Relaxed structures from a DFT study of Fe on B's site at the As core of the 90° Shockley partial in BAs (F-43m)

They can include metastable forms and reference structures, such as a clean host or a free molecule. Learned potentials proposed many of the starting structures, and made any amorphous part.

The host after the guest has left (288 As and 288 B atoms), relaxed in r2SCAN:
576
Lattice="16.5858 -16.6472 0.0114 18.557 16.6472 -0.0169 0 0 13.5337" pbc="T T T"
As 17.332 -14.204 0.036
B 19.245 -13.495 0.032
As 13.284 -11.447 0.019
As 19.152 -11.421 0.021
B 15.235 -10.741 0.022
B 21.07 -10.702 0.014
As 9.279 -8.691 0.013
As 15.201 -8.657 0.017
As 21.04 -8.645 0.01
B 17.158 -7.967 0.016
As 17.179 -5.888 0.016
As 22.987 -5.911 0.001
B 24.932 -5.26 0.011
B 7.259 -5.176 0.011
B 13.26 -5.18 0.012
B 19.14 -5.201 0.013
As 24.963 -3.213 0.012
As 30.65 -3.22 0
As 7.191 -3.081 0.007
As 13.342 -3.091 0.014
As 19.229 -3.125 0.015
B 26.906 -2.597 0.027
B 3.222 -2.432 0.033
B 15.354 -2.419 0.016
B 21.195 -2.441 0.008
As 21.39 -0.366 0.006
As 32.369 -0.375 0.016
As 15.575 -0.342 0.031
B 17.56 0.346 0.019
B 30.424 0.296 0.016
As 17.794 2.421 0.015
As 29.995 2.364 0.019
As 6.489 2.488 0.011
As 12.064 2.549 0.025
B 19.783 3.111 0.013
B 31.936 3.121 0.016
B 13.999 3.174 0.011
As 14.078 5.226 0.005
As 19.891 5.189 0.01
B 27.836 5.829 -0.004
B 16.021 5.9 0.007
B 21.874 5.868 0.009
As 16.055 7.962 0.005
As 21.907 7.957 0.007
B 12.195 8.635 -0.005
B 23.877 8.647 0.004
B 17.997 8.656 0.005
As 12.187 10.674 -0.003
As 17.979 10.729 0.006
As 23.861 10.747 0.003
B 14.11 11.375 -0.008
B 19.919 11.428 0.006
As 19.842 13.507 0.012
B 15.952 14.178 0.003
As 3 -0.338 0.081
B 1.012 0.354 0.059
B 6.742 0.391 0.085
As 27.139 -0.594 0.165
B 11.603 0.565 0.3
B 9.949 0.561 0.997
As 9.324 2.539 1.53
As 10.305 -3.011 1.594
As 29.434 -0.544 1.586
B 7.363 5.967 1.645
As 14.406 -14.218 1.721
B 16.334 -13.503 1.723
As 16.233 -11.429 1.714
As 22.038 -11.396 1.696
B 12.252 -10.789 1.708
B 18.17 -10.732 1.711
As 12.234 -8.677 1.701
As 18.135 -8.657 1.707
As 23.93 -8.646 1.678
B 8.29 -7.972 1.705
B 14.207 -7.973 1.709
B 20.076 -7.961 1.703
B 25.874 -8.002 1.69
As 25.871 -5.972 1.694
As 14.228 -5.877 1.71
As 20.095 -5.893 1.703
As 8.291 -5.845 1.697
B 27.808 -5.33 1.708
B 16.209 -5.197 1.71
B 22.044 -5.214 1.696
B 10.28 -5.131 1.653
As 27.807 -3.308 1.722
As 4.245 -3.106 1.725
As 16.295 -3.115 1.715
As 22.117 -3.144 1.699
B 29.699 -2.568 1.687
B 24.069 -2.486 1.705
B 6.203 -2.369 1.735
B 12.385 -2.358 1.688
B 18.283 -2.429 1.71
As 18.474 -0.352 1.719
As 24.214 -0.399 1.688
B 20.466 0.334 1.708
B 26.199 0.276 1.741
B 33.244 0.344 1.716
B 14.691 0.36 1.733
As 26.736 2.301 1.71
As 14.9 2.438 1.704
As 20.739 2.405 1.703
As 3.639 2.454 1.718
B 28.868 2.969 1.696
B 16.861 3.121 1.706
B 22.776 3.07 1.7
B 5.519 3.193 1.694
B 11.178 3.302 1.685
As 28.825 5.108 1.691
As 16.966 5.196 1.7
As 22.856 5.16 1.698
As 11.203 5.307 1.689
B 24.859 5.821 1.695
B 13.143 5.932 1.692
B 18.928 5.887 1.7
As 24.878 7.944 1.692
As 13.159 7.97 1.692
As 18.967 7.965 1.698
B 15.092 8.655 1.695
B 20.927 8.658 1.697
As 15.072 10.713 1.695
As 20.912 10.743 1.699
B 16.997 11.417 1.696
B 22.867 11.451 1.698
As 16.92 13.487 1.698
B 18.834 14.197 1.702
As 18.623 16.291 1.716
As 12.728 -0.286 1.771
B 3.966 0.373 1.785
As 6.032 -0.269 1.876
As 9.846 -0.239 3.031
B 9.405 -2.304 3.295
B 8.352 3.274 3.253
As 8.328 5.298 3.315
As 17.325 -14.205 3.417
B 19.24 -13.495 3.416
As 13.276 -11.454 3.4
As 19.147 -11.425 3.403
B 15.231 -10.748 3.402
B 21.069 -10.721 3.395
As 9.278 -8.69 3.395
As 15.199 -8.663 3.399
As 21.035 -8.661 3.392
B 11.247 -7.96 3.387
B 17.157 -7.971 3.398
B 22.967 -7.978 3.376
As 17.179 -5.892 3.398
As 22.972 -5.933 3.385
As 11.256 -5.84 3.371
B 24.912 -5.302 3.381
B 13.249 -5.165 3.402
B 19.14 -5.202 3.396
B 7.31 -5.118 3.399
As 24.938 -3.274 3.388
As 30.629 -3.2 3.404
As 13.309 -3.068 3.412
As 19.228 -3.127 3.398
As 7.3 -2.979 3.397
B 26.853 -2.607 3.401
B 3.2 -2.436 3.41
B 15.336 -2.412 3.411
B 21.193 -2.443 3.395
As 21.382 -0.367 3.408
As 32.279 -0.381 3.373
As 2.965 -0.342 3.432
As 15.546 -0.336 3.449
B 17.545 0.347 3.424
B 23.365 0.289 3.416
B 30.265 0.292 3.359
B 0.982 0.353 3.419
B 11.788 0.391 3.447
As 17.793 2.422 3.399
As 23.72 2.353 3.417
As 29.965 2.368 3.378
As 12.027 2.48 3.374
As 6.468 2.554 3.399
B 25.81 3.001 3.422
B 13.976 3.137 3.392
B 19.783 3.111 3.393
B 31.92 3.111 3.384
As 25.841 5.118 3.405
As 14.065 5.205 3.385
As 19.894 5.192 3.39
B 27.835 5.831 3.387
B 16.013 5.888 3.39
B 21.879 5.874 3.387
B 10.251 5.965 3.374
As 10.25 7.99 3.379
As 16.048 7.956 3.387
As 21.915 7.967 3.386
B 12.196 8.635 3.385
B 17.991 8.652 3.389
B 23.892 8.665 3.383
As 12.184 10.668 3.388
As 17.971 10.728 3.389
As 23.889 10.779 3.384
B 14.099 11.389 3.39
B 19.911 11.425 3.389
As 19.827 13.503 3.392
B 15.934 14.182 3.385
As 26.622 -0.592 3.511
B 6.924 0.559 3.698
B 8.569 0.552 4.406
As 9.191 2.52 4.931
As 10.292 -3.011 5.044
B 7.369 5.953 5.032
As 14.379 -14.223 5.104
B 16.318 -13.514 5.106
As 16.224 -11.437 5.098
As 22.034 -11.389 5.094
B 12.273 -10.758 5.09
B 18.163 -10.74 5.095
As 12.248 -8.661 5.081
As 18.128 -8.664 5.091
As 23.932 -8.653 5.064
B 8.288 -7.976 5.088
B 14.215 -7.965 5.089
B 20.069 -7.973 5.085
B 25.871 -7.991 5.078
As 25.866 -5.961 5.082
As 8.291 -5.852 5.087
As 14.235 -5.876 5.087
As 20.085 -5.907 5.087
B 27.804 -5.31 5.084
B 16.215 -5.197 5.09
B 22.028 -5.236 5.08
B 10.274 -5.132 5.069
As 27.783 -3.278 5.085
As 22.091 -3.178 5.086
As 4.226 -3.124 5.09
As 16.304 -3.118 5.092
B 24.035 -2.57 5.086
B 29.646 -2.503 5.088
B 6.164 -2.373 5.087
B 12.337 -2.353 5.125
B 18.29 -2.429 5.091
As 24.284 -0.547 5.09
As 18.487 -0.352 5.099
As 29.439 -0.417 5.09
B 20.46 0.34 5.092
B 27.508 0.297 5.084
B 33.177 0.338 5.098
B 3.849 0.369 5.131
As 26.973 2.337 5.082
As 14.884 2.437 5.094
As 20.727 2.413 5.087
As 3.635 2.46 5.096
B 16.856 3.116 5.089
B 22.745 3.089 5.085
B 28.941 3.076 5.082
B 5.523 3.211 5.095
B 11.129 3.174 5.061
As 11.176 5.235 5.062
As 16.964 5.194 5.083
As 22.847 5.173 5.082
As 28.872 5.164 5.078
B 24.844 5.849 5.079
B 13.123 5.895 5.075
B 18.928 5.882 5.082
As 13.148 7.945 5.073
As 18.966 7.961 5.08
As 24.872 7.957 5.077
B 15.084 8.641 5.077
B 20.925 8.651 5.079
As 15.068 10.702 5.077
As 20.907 10.736 5.078
B 16.991 11.418 5.079
B 22.861 11.438 5.076
As 16.914 13.494 5.081
B 18.833 14.198 5.085
As 18.607 16.289 5.096
As 5.799 -0.288 5.178
As 12.495 -0.262 5.246
B 14.572 0.366 5.154
As 8.675 -0.269 6.409
As 26.608 -0.591 6.65
B 9.14 -2.334 6.67
B 25.81 3 6.743
B 8.348 3.254 6.664
As 8.319 5.284 6.719
As 17.326 -14.207 6.799
B 19.24 -13.499 6.797
As 13.275 -11.452 6.788
As 19.148 -11.425 6.788
B 15.23 -10.746 6.79
B 21.065 -10.708 6.781
As 9.279 -8.69 6.782
As 15.198 -8.66 6.784
As 21.033 -8.654 6.778
B 11.252 -7.971 6.77
B 17.156 -7.97 6.784
B 22.967 -7.975 6.76
As 11.269 -5.861 6.754
As 17.177 -5.89 6.784
As 22.973 -5.931 6.77
B 24.912 -5.301 6.781
B 7.26 -5.176 6.778
B 13.261 -5.18 6.779
B 19.139 -5.203 6.781
As 24.938 -3.273 6.782
As 30.627 -3.201 6.772
As 7.192 -3.082 6.774
As 13.342 -3.091 6.781
As 19.224 -3.127 6.785
B 26.852 -2.604 6.768
B 3.219 -2.433 6.796
B 15.354 -2.419 6.784
B 21.19 -2.444 6.779
As 21.377 -0.368 6.774
As 32.276 -0.382 6.817
As 2.992 -0.339 6.839
As 15.574 -0.342 6.798
B 17.558 0.345 6.787
B 23.359 0.287 6.761
B 30.262 0.294 6.822
B 0.995 0.352 6.812
As 17.793 2.42 6.782
As 23.719 2.353 6.753
As 29.964 2.369 6.791
As 6.49 2.487 6.778
As 12.064 2.549 6.792
B 19.782 3.11 6.782
B 31.919 3.113 6.785
B 14 3.173 6.778
As 25.841 5.119 6.755
As 14.078 5.225 6.772
As 19.891 5.189 6.777
B 27.835 5.831 6.767
B 10.249 5.946 6.751
B 16.021 5.9 6.772
B 21.874 5.868 6.776
As 10.249 7.979 6.754
As 16.053 7.964 6.77
As 21.907 7.957 6.773
B 12.194 8.629 6.761
B 23.877 8.647 6.772
B 17.996 8.657 6.77
As 12.183 10.665 6.758
As 17.976 10.731 6.77
As 23.861 10.746 6.77
B 14.098 11.386 6.762
B 19.917 11.429 6.771
As 19.838 13.507 6.775
B 15.932 14.181 6.775
B 6.744 0.39 6.85
B 11.603 0.565 7.068
B 9.949 0.56 7.764
As 9.324 2.539 8.297
As 23.93 -8.647 8.446
B 10.28 -5.131 8.42
As 27.807 -3.307 8.448
As 10.305 -3.011 8.361
B 26.196 0.275 8.429
B 7.363 5.967 8.413
As 14.406 -14.218 8.485
B 16.334 -13.503 8.487
As 16.233 -11.429 8.48
As 22.038 -11.396 8.463
B 12.252 -10.789 8.478
B 18.17 -10.732 8.478
As 12.233 -8.677 8.469
As 18.135 -8.657 8.474
B 8.29 -7.972 8.474
B 14.207 -7.973 8.477
B 20.076 -7.961 8.471
B 25.874 -8.002 8.462
As 25.872 -5.972 8.466
As 14.228 -5.877 8.477
As 20.095 -5.894 8.473
As 8.291 -5.845 8.465
B 27.808 -5.328 8.459
B 16.209 -5.197 8.478
B 22.043 -5.214 8.465
As 4.246 -3.106 8.489
As 16.295 -3.114 8.483
As 22.116 -3.145 8.471
B 29.7 -2.568 8.489
B 24.068 -2.486 8.466
B 6.204 -2.369 8.5
B 12.385 -2.358 8.455
B 18.283 -2.429 8.48
As 18.473 -0.352 8.487
As 24.211 -0.399 8.486
As 12.727 -0.286 8.539
B 20.464 0.334 8.481
B 33.244 0.344 8.474
B 3.967 0.373 8.543
B 14.691 0.36 8.5
As 26.736 2.3 8.456
As 14.9 2.438 8.472
As 20.739 2.405 8.472
As 3.639 2.454 8.481
B 28.868 2.969 8.47
B 16.861 3.121 8.473
B 22.775 3.07 8.471
B 5.519 3.193 8.46
B 11.178 3.301 8.453
As 28.825 5.108 8.465
As 16.966 5.196 8.466
As 22.856 5.16 8.466
As 11.203 5.307 8.458
B 24.859 5.821 8.466
B 13.143 5.932 8.46
B 18.928 5.887 8.466
As 24.878 7.944 8.462
As 13.159 7.97 8.458
As 18.967 7.965 8.463
B 15.092 8.655 8.459
B 20.927 8.658 8.463
As 15.072 10.713 8.459
As 20.912 10.743 8.464
B 16.997 11.417 8.461
B 22.867 11.451 8.464
As 16.921 13.487 8.461
B 18.835 14.197 8.463
As 18.624 16.291 8.469
As 29.437 -0.543 8.595
As 6.033 -0.269 8.639
As 9.846 -0.239 9.798
As 27.139 -0.595 10.003
B 8.351 3.275 10.02
B 22.976 -7.964 10.144
As 11.256 -5.84 10.139
B 26.904 -2.598 10.143
B 9.404 -2.304 10.062
As 12.027 2.479 10.141
As 8.329 5.299 10.083
B 10.252 5.967 10.142
As 10.252 7.993 10.149
B 12.196 8.641 10.15
As 12.188 10.677 10.15
As 17.331 -14.203 10.18
B 19.244 -13.491 10.18
As 13.285 -11.449 10.168
As 19.151 -11.421 10.17
B 15.236 -10.743 10.17
B 21.073 -10.715 10.162
As 9.278 -8.691 10.164
As 15.202 -8.66 10.166
As 21.042 -8.653 10.16
B 11.247 -7.96 10.155
B 17.159 -7.969 10.166
As 17.181 -5.89 10.166
As 22.987 -5.913 10.154
B 24.932 -5.263 10.151
B 13.249 -5.165 10.169
B 19.141 -5.2 10.164
B 7.31 -5.117 10.166
As 24.963 -3.215 10.157
As 30.652 -3.219 10.177
As 13.308 -3.068 10.179
As 19.231 -3.125 10.167
As 7.299 -2.978 10.163
B 3.203 -2.436 10.173
B 15.336 -2.412 10.178
B 21.196 -2.44 10.167
As 21.39 -0.366 10.175
As 32.373 -0.374 10.172
As 2.974 -0.341 10.19
As 15.546 -0.336 10.217
B 17.546 0.348 10.192
B 23.371 0.283 10.209
B 30.427 0.296 10.165
B 1 0.355 10.173
B 11.788 0.391 10.215
As 23.725 2.349 10.183
As 17.794 2.423 10.167
As 29.996 2.364 10.15
As 6.468 2.555 10.166
B 25.817 2.982 10.185
B 13.976 3.137 10.16
B 19.784 3.112 10.162
B 31.937 3.12 10.153
As 25.845 5.108 10.174
As 14.065 5.205 10.152
As 19.894 5.192 10.157
B 27.836 5.829 10.158
B 16.014 5.887 10.156
B 21.879 5.874 10.155
As 16.049 7.954 10.152
As 21.915 7.967 10.153
B 17.992 8.651 10.155
B 23.892 8.665 10.151
As 17.974 10.726 10.153
As 23.888 10.779 10.151
B 14.112 11.377 10.16
B 19.913 11.424 10.154
As 19.831 13.503 10.155
B 15.955 14.179 10.156
B 6.923 0.56 10.464
B 8.568 0.552 11.173
As 9.19 2.52 11.698
As 12.249 -8.661 11.848
As 23.937 -8.643 11.831
B 25.876 -7.977 11.845
As 25.877 -5.94 11.849
B 22.036 -5.221 11.847
B 10.273 -5.132 11.836
As 10.291 -3.01 11.811
B 28.952 3.063 11.85
B 11.129 3.174 11.828
As 11.176 5.234 11.829
As 16.964 5.194 11.85
As 22.848 5.172 11.849
As 28.877 5.156 11.845
B 24.847 5.843 11.846
B 13.122 5.898 11.841
B 18.928 5.883 11.849
B 7.372 5.959 11.798
As 13.149 7.949 11.84
As 18.966 7.961 11.847
As 24.873 7.954 11.844
B 15.089 8.635 11.844
B 20.926 8.652 11.846
As 15.077 10.69 11.844
As 20.908 10.737 11.845
B 16.999 11.412 11.846
B 22.861 11.439 11.843
As 16.931 13.487 11.848
As 14.403 -14.22 11.871
B 16.333 -13.506 11.873
As 16.233 -11.431 11.865
As 22.037 -11.385 11.861
B 12.277 -10.758 11.857
B 18.169 -10.734 11.862
As 18.133 -8.66 11.858
B 8.288 -7.976 11.855
B 14.216 -7.965 11.856
B 20.074 -7.965 11.852
As 8.29 -5.852 11.854
As 14.235 -5.876 11.854
As 20.093 -5.901 11.854
B 27.817 -5.296 11.851
B 16.215 -5.196 11.857
As 27.815 -3.26 11.852
As 22.114 -3.165 11.852
As 4.226 -3.123 11.857
As 16.305 -3.118 11.859
B 24.051 -2.501 11.852
B 29.691 -2.506 11.854
B 6.164 -2.372 11.854
B 12.336 -2.353 11.892
B 18.29 -2.427 11.858
As 24.36 -0.482 11.853
As 18.491 -0.351 11.866
As 29.579 -0.402 11.856
As 5.799 -0.287 11.945
B 20.465 0.34 11.858
B 27.579 0.267 11.852
B 33.28 0.344 11.865
B 3.848 0.37 11.898
B 14.573 0.366 11.921
As 26.984 2.304 11.85
As 14.884 2.437 11.861
As 20.731 2.413 11.854
As 3.636 2.462 11.863
B 16.856 3.117 11.856
B 22.751 3.089 11.852
B 5.524 3.214 11.862
B 18.848 14.198 11.852
As 18.662 16.295 11.862
As 12.496 -0.263 12.014
As 8.673 -0.269 13.177
B 9.139 -2.334 13.437
B 8.347 3.255 13.431
B 11.252 -7.971 13.536
B 22.976 -7.961 13.526
As 11.269 -5.861 13.52
B 23.372 0.283 13.502
As 23.725 2.349 13.521
B 25.816 2.982 13.514
As 25.845 5.109 13.52
As 8.32 5.285 13.485
B 10.25 5.948 13.516
As 10.25 7.982 13.519
